Simulation summary

CH3CH(CH3)N on Co/Si-terminated CoSi2(110) was studied in rev-vdW-DF2, where its shortest N–Si bond length between adsorbate and surface equals 1.75 Å, its intra-adsorbate C–C bond length equals 1.53 Å and its d_C–N of the adsorbed species equals 1.47 Å.